Calculated properties

compound & space group & method & isochoric specific heat at 298 K [J/(g K)] \\
\hline
BaCuScSe3 & Cmcm & r²SCAN & 0.298 \\
PdSnF6 & R-3 & r²SCAN & 0.495 \\
F6PdZn & R-3 & r²SCAN & 0.571 \\
wolframite-type O4ScTa & - & r²SCAN & 0.385 \\
Er2O2Se & P-3m1 & r²SCAN & 0.241 \\
Ra2PbO4 & I4/mmm & r²SCAN & 0.215 \\
CFK3O3 & R-3c & r²SCAN & 0.784 \\
Ca2F2Te & I4/mmm & r²SCAN & 0.465 \\
KNaS & Pnma & r²SCAN & 0.757 \\
CdN2Si & I-42d & r²SCAN & 0.390 \\
ordered GaAs0.875P0.125 & F-43m & r²SCAN & 0.331 \\
F5KPd2 & Pnma & r²SCAN & 0.503 \\
HISr & P4/nmm & r2SCAN+rVV10 & 0.262 \\
Ca6HfS8 & Fm-3m & r²SCAN & 0.508 \\
CaO9P2V2 & Pnma & r2SCAN+U & 0.668 \\
CsNdO12P4 & P21 & r²SCAN & 0.490 \\
OZn & R3m & r²SCAN & 0.489 \\
K2GdF5 & Pnma & r²SCAN & 0.548 \\
Ag2BaS4Ti & I222 & r²SCAN & 0.348 \\
MgZnSe2 & P-4m2 & r2SCAN+rVV10 & 0.375 \\
Mn5O8 & C2/m & r2SCAN+U & 0.585 \\
M'-LuO4Ta & P2/c & r²SCAN & 0.270 \\
olivine LiFeAsO4 & Pnma & r2SCAN+U & 0.648 \\
Mo2NaO12P3 & C2 & r2SCAN+U & 0.596 \\
VP2O7 & C2/c & r2SCAN+U & 0.689 \\
LiMoO2(PO4) & P21/c & r²SCAN & 0.653 \\
Be2Nd2O7Si & P-421m & r²SCAN & 0.446 \\
Cl6HfKLi & P-31c & r2SCAN+rVV10 & 0.481 \\
AlCdCuTe3 & Cm & r2SCAN+rVV10 & 0.243 \\
Ca3Mo2O7 & Cc & r2SCAN+U & 0.560 \\
Cl2CsKO8 & R-3m & r²SCAN & 0.551 \\
FeTeS & Pmn21 & r²SCAN & 0.310 \\